First-principles data

monazite-type CaSO4; r2SCAN meta-GGA; energy above competing phases 28 meV/atom; cohesive energy 5.10 eV/atom [expt.: CaSO4 (Cmcm): cohesive energy = 2887.8 kJ/mol, or 4.9883 eV per atom (298 K, standard enthalpy of atomisation)]
TiV2O7 [C2]; r2SCAN meta-GGA; energy above competing phases 22 meV/atom
PaOF3 [R-3c]; r2SCAN meta-GGA; energy above competing phases -8 meV/atom
HoAu3 [I4/mmm]; GGA-PBE; energy above competing phases 43 meV/atom; states at Fermi level 0.42 per eV per atom